1. monoclinic HfO2 (P2_1/c, no. 14), interstitial Fe diffusion, path: the lowest for long-range travel, charge +3: r²SCAN (remark: a change of spin could lower the barrier; a rival form or path lies close; the supercell may bias an open shell's anisotropy; a doubtful electronic state; it may have changed its form; not checked against measurements) migration barrier at +2% biaxial strain in the (001) plane 3.434 eV